crystal, symmetry, case, method, remark, result
SiGeO4, P21/c, on the lattice of TiGeO4, SCAN, -, theoretical energy band gap 1.7 eV
VCoFe6Pt2Ni6, Cm, -, PBEsol, doubtful, atomic volume 11 Å³/atom
Sr2RuCuZn6, C2/m, -, BEEF-vdW, -, D(E) averaged from about 0.2 eV below to about 0.2 eV above E_F 0.471 states/eV per atom
ScPd2, Fd-3m, -, TPSS, -, theoretical energy band gap 0.0 eV
Zn5MnPt6, Immm, -, PBEsol, not the ground state, bulk modulus 203 GPa
PtPd2Au, P4/mmm, -, PBEsol, -, "elastic modulus C13 193.0 GPa; elastic modulus C33 252.1 GPa; elastic modulus C44 80.71 GPa; Hill-averaged Poisson ratio 0.382; v_L (polycrystal) 4.190 km/s; speed of sound (shear waves, polycrystal) 1.833 km/s"
Se7O6F30, R-3, -, rVV10, -, frequency of the lowest Γ-point optical mode (negative values denote imaginary frequencies) 35.85 1/cm
Co2BiAsS2, P21, -, PBEsol, -, "Hill-averaged shear modulus G_H 88.76 GPa; aggregate Young's modulus Y (VRH) 218.7 GPa; Hill-averaged Poisson ratio 0.232; v_L (polycrystal) 5.526 km/s; speed of sound (shear waves, polycrystal) 3.264 km/s"
fluorite-type titanium hydride, -, +2% uniaxial strain along [110], r2SCAN, -, D(E) averaged from about 0.2 eV below to about 0.2 eV above E_F 0.352 states/eV per atom; strain energy per atom -3.865 meV atom⁻¹; uniaxial stress (tension positive) -0.955 GPa
CTe2 (carbon ditelluride), Cmce, -, LDA, doubtful: it relaxed to a cell whose proportions differ from the given one's by over 8%, D(E) averaged from about 0.2 eV below to about 0.2 eV above E_F 0.125 states/eV per atom
CsSrBi, P4/nmm, -, HLE16, -, "orientationally averaged electronic relative permittivity ε_r,∞ 5.591; energy at which optical absorption first reaches 10 per micrometre 2.375 eV; R(589 nm) 26.02 %; refractive index n (λ = 589 nm) 3.072; k at 589 nm 0.175; refractive index n (λ = 193 nm) 0.858"
Nb3HfO8, Pmmm, -2% uniaxial strain along [100], vdW-DF-cx, -, D(E) averaged from about 0.4 eV below to about 0.4 eV above E_F 0.413 states/eV per atom
Ti4Co2AgIn4, P2/m, "+2.4% biaxial strain in the (001) plane, other dimensions held", PBEsol, -, theoretical energy band gap 0.0 eV
HfPdAgAl, F-43m, -, LDA, -, D(E) averaged from about 0.4 eV below to about 0.4 eV above E_F 0.426 states/eV per atom
CsAuSe2, P4/mbm, at 1.5 GPa, AK13, -, electron band mass 0.81 m0
Li6NiOF6, I4/mmm, -, PBE+U, -, largest local magnetic moment (spin contribution) 1.760 μ_B
MgTe2O5, C2/c, -, MS1, -, harmonic average of the effective mass of holes over crystal directions 3.598 m0
PuBr3 (plutonium tribromide), P6_3/m, -, PBEsol, doubtful, D(E) averaged from about 0.2 eV below to about 0.2 eV above E_F 2.288 states/eV per atom; spin polarization around the Fermi energy 100 %
MoTiGaC, P-3m1, -, PBEsol, -, D(E) averaged from about 0.2 eV below to about 0.2 eV above E_F 0.298 states/eV per atom; Hill-averaged shear modulus G_H 122.5 GPa; aggregate Young's modulus Y (VRH) 299.6 GPa; elastic modulus C11 333.1 GPa; elastic modulus C12 86.63 GPa; elastic modulus C13 119.8 GPa
Ca2WSeO8, P2/c, "+2.25% uniaxial strain along [100], other dimensions held", PET-OMAD-S+D3(BJ) (machine-learned potential), -, strain energy per atom 2.822 meV atom⁻¹; uniaxial stress (tension positive) 3.223 GPa
Mg2CuAlS4, I-42m, on the lattice of Mg2CuAlSe4, PBEsol, -, bulk modulus 32 GPa
CoPtO4, I4_1md, spins alternating (001) planes, r2SCAN, doubtful, D(E) averaged from about 0.4 eV below to about 0.4 eV above E_F 0.594 states/eV per atom; largest local magnetic moment (spin contribution) 0.002 μ_B; relative energy (reference: run with ferromagnetic initial moments) 22.67 meV per Co atom; spin polarization around the Fermi energy -46.90 %
La4SbAs2Te, P2/m, -, r2SCAN+SOC, -, atomic volume 32 Å³/atom
V5Se2S2, C2/m, +2.4% biaxial strain in the (001) plane, r2SCAN+D3(BJ), -, D(E) averaged from about 0.2 eV below to about 0.2 eV above E_F 0.675 states/eV per atom
CsKNH5, Cm, -, HSE06, -, lattice constant a 9.704 Å; unit-cell parameter b 4.202 Å; lattice parameter c 7.601 Å; crystal density 2.126 g/cm^3; average nearest-neighbor distance ⟨d_NN⟩ 1.729 Å; lattice angle β of the conventional cell 105.6 °
Zr3ReAl3Si2, P-62m, +2% uniaxial strain along [0001], PET-OMAD-S (machine-learned potential), -, strain energy per atom 3.328 meV atom⁻¹; uniaxial stress (tension positive) 3.125 GPa
Fe12GaGe3, Imm2, spins alternating (010) planes, r2SCAN, -, D(E) averaged from about 0.4 eV below to about 0.4 eV above E_F 0.780 states/eV per atom; spin polarization around the Fermi energy 0.97 %; largest local magnetic moment (spin contribution) 2.345 μ_B
Ti3MoNi4, R-3m, -, r2SCAN, -, crystal density 7.404 g/cm^3; average nearest-neighbor distance ⟨d_NN⟩ 2.429 Å; lattice constant a 4.164 Å; lattice parameter c 21.25 Å; average distance from the Ni site to the atoms in its nearest-neighbour shell 2.685 Å
AgInSnTe4, I-4, -, r2SCAN+rVV10, -, electron band mass 0.12 m0
ZrV2C, Cmcm, -, PBEsol, -, D(E) averaged from about 0.2 eV below to about 0.2 eV above E_F 0.743 states/eV per atom
Sr3MgZr4O12, P-42m, -, HSE06, -, theoretical energy band gap 5.4 eV
Ta4Mo3Ir, Pmmm, +2.4% biaxial strain in the (001) plane, r2SCAN, -, atomic volume 17 Å³/atom